DFT results

DFT (r2SCAN) predicts that interstitial Ag in amorphous Al₃O₃N (net charge +1, mean of the cells) (remark: a learned potential made the glass) has a Bader atomic charge of Ag at the migration starting point of 0.51 e, a N↑ − N↓ in the initial state of migration of 0.0 Bohr magnetons, a nearest-neighbor distance of Ag in the initial state of migration of 2.21 Å and an E_strain of the glass (initial state of migration) of 0.56 eV.